Calculated properties

Formula; Symmetry; Theory; Result
CuLuSrS3; Cmcm; r2SCAN meta-GGA; "G_Hill 23.52 GPa; isotropic Young's modulus in the Voigt–Reuss–Hill (VRH) scheme 62.75 GPa; Poisson's ratio (Voigt–Reuss–Hill average) 0.334; aggregate compressional wave velocity VP 4.127 km s⁻¹; polycrystalline shear wave velocity 2.060 km s⁻¹"
MgRhRuTi; F-43m; PET-MAD-S 1.6 (machine-learned potential); "G_Hill 78.37 GPa; isotropic Young's modulus in the Voigt–Reuss–Hill (VRH) scheme 200.7 GPa; elastic stiffness c11 281.1 GPa; elastic stiffness c12 87.73 GPa; elastic stiffness c44 68.08 GPa; Poisson's ratio (Voigt–Reuss–Hill average) 0.280"